First-principles data

r²SCAN run on AlGa₁₁Si₃₆C₃₆N₁₂ [Cm] finished: net magnetization = 0.00 μB/atom